Computed values

* silicon dangling bond back-bonded to three silicon atoms near the interface of HfO$_2$ with Si(001), 0.6 Å into the Si from interface 1, the upper (001) face of Si against HfO2, total charge 0, reaction: Si-H + H′2 → Si-H′ + HH′: HSE06 + transition-state theory with a kT/h prefactor (remark: one path at one site in one model; an end point may not be fully relaxed; more than one step, with one saddle converged; this method missed its lab check) decadic logarithm of the forward rate constant in 1/s, corrected for zero-point energy, at 125 °C -14.3, decadic logarithm of the forward rate constant in 1/s, corrected for zero-point energy, at 400 °C -3.0, log10(k$_{rev}$/s⁻¹) with zero-point energy correction at 125 °C -13.6, log10(k$_{rev}$/s⁻¹) with zero-point energy correction at 400 °C -2.5
* alpha-gallium(III) nitride, Mn$_{\mathrm{Ga}}$–F$_{\mathrm{N}}$ center, minimum-energy configuration at every charge state: DD-r²SCAN (remark: not checked against measurements) lowest principal value of the force dipole tensor at defect charge q = +2, Fermi level at the top of the valence band (positive when it dilates the crystal) 0.1 eV, intermediate principal value of the elastic dipole tensor (positive = expansive) for charge state +2, Fermi level at the VBM 12.6 eV, highest principal component of the elastic dipole tensor, P$_{max}$ (charge state +2, Fermi level at the valence band maximum, positive for expansion of the host) 15.4 eV
* orthorhombic antipolar HfO$_2$ (space group No. 61, Pbca) containing barium on 6.25% of its cation sites and charge-balancing oxygen vacancies on 3.12% of its O sites, on a (111) polar-phase template at -2% epitaxial strain, in its own energetically favored orientation, one Hf$_{30}$Ba$_2$O$_{62}$ quasirandom configuration: DFT-PBEsol (remark: not checked against measurements) energy relative to the polar orthorhombic Pca2_1 film -36.1 meV per formula unit
* the gas-phase ligand exchange NiH(tmeda)Cl + AlH3 → NiH2(tmeda) + AlH2Cl, tmeda: tetramethylethylenediamine: collision-limit rate theory on ωB97M-V//ωB97X-D3(BJ) (remark: not checked against measurements; no saddle was found, and the real rate may be far lower; a ground state's spin is unsure; needs a change of spin, so may be far slower; the pair may be trapped as a complex) log10 of the upper-bound rate coefficient in cm³/(molecule·s) at the high-pressure limit (HPL) for the triplet route at 100 °C -9.4, log10 of the upper-bound rate coefficient in cm³/(molecule·s) at the high-pressure limit (HPL) for the triplet route at 200 °C -9.3, log10 of the upper-bound rate coefficient in cm³/(molecule·s) at the high-pressure limit (HPL) for the triplet route at 300 °C -9.3, log10 of the upper-bound rate coefficient in cm³/(molecule·s) at the high-pressure limit (HPL) for the triplet route at 400 °C -9.3